1. LiRa2(BO3)F2 [P-421m]: r²SCAN net spin moment 0.00 μB per atom
2. α-Cs$_{2}$MoO$_{4}$ [#62]: r²SCAN net spin moment 0.00 μB per atom
3. tetragonal Be$_{2}$Co$_{2}$CuNi$_{2}$ [#139]: r²SCAN (remark: the magnetic order is undecided) net spin moment 0.47 μB per atom
4. tetragonal Ni$_{2}$PdSi [#140]: GGA-PBE net spin moment 0.00 μB per atom
5. tetragonal LiMgPd$_{2}$ [#123]: r²SCAN net spin moment 0.00 μB per atom
6. cubic La$_{3}$Y [#221]: r2SCAN+rVV10 net spin moment 0.00 μB per atom
7. Cs2Hf2TaF15 [P4/m]: r²SCAN net spin moment 0.00 μB per atom
8. cubic InPtSn [#216]: r²SCAN net spin moment 0.00 μB per atom
9. rhombohedral BaP$_{5}$Th$_{4}$ [#166]: r²SCAN net spin moment 0.00 μB per atom
10. orthorhombic HSrZn [#62]: r2SCAN+rVV10 net spin moment 0.00 μB per atom
11. CuGaBr4 [P-42c]: r2SCAN+rVV10 net spin moment 0.00 μB per atom
12. Ti6H [P-31m]: r²SCAN net spin moment 0.00 μB per atom